First-principles data

## GaP (gallium phosphide), gallium–phosphorus divacancy (V(Ga)–V(P)), charge +2, spin 1, about Cs symmetry, nucleus: P with 3 Ga at 2.35 to 2.36 Å, with the most spin
r²SCAN on HSE06 geometries results
remark: the isotropic part lacks core polarization
isotropic ³¹P hyperfine coupling constant: 260 MHz
³¹P dipolar HFC A_dip (A∥ = A_iso + 2A_dip): 86.7 MHz

## InP (indium phosphide), oxygen on the phosphorus site, charge 0, spin 1/2, about Td symmetry, nucleus: P with 4 In at 2.56 Å, 7.23 Å from the atom with the most spin, mean of 12 alike, the higher in isotropic coupling's size of 2 such
PBEsol on HSE06 geometries results
remark: the isotropic part lacks core polarization; in a test radical the isotropic part was over 25% off the all-electron value
isotropic ³¹P hyperfine coupling constant: 3.48 MHz
³¹P dipolar HFC A_dip (A∥ = A_iso + 2A_dip): 0.50 MHz

## α-quartz SiO2 in P3221, P on Si's site next to interstitial H, charge -1, spin 1/2, about C1 symmetry, nucleus: P with 1 H at 1.44 Å and 4 O at 1.67 to 1.77 Å, part of the defect and with the most spin
r²SCAN on HSE06 geometries results
remark: this charge is never the stable one; the isotropic part lacks core polarization
isotropic ³¹P hyperfine coupling constant: 2530 MHz
³¹P dipolar HFC A_dip (A∥ = A_iso + 2A_dip): 149 MHz

## beta-silicon nitride, carbon–phosphorus complex (C(N)–P(Si)), charge +1, spin 1/2, on the N site with 3 Si at a mean 1.73 Å, about Cs symmetry, nucleus: P with 3 N at 1.66 Å and 1 C at 1.74 Å, part of the defect, 1.74 Å from the atom with the most spin
r²SCAN on HSE06 geometries results
remark: the isotropic part lacks core polarization
isotropic ³¹P hyperfine coupling constant: -82.3 MHz
³¹P dipolar HFC A_dip (A∥ = A_iso + 2A_dip): 4.94 MHz